Simulation summary

bare Cu(111), ordered monolayer of the thiol C11H24S (R-SH → RS* + ½ H2, R = undecyl), 3.64 molecules per nm², 1 per cell by r²SCAN+rVV10 on rev-vdW-DF2 geometries (remark: this kind of calculation missed its lab check; without the metal adatoms that real thiolates bind; such changes were mostly too negative) => change in work function on coating -1.05 eV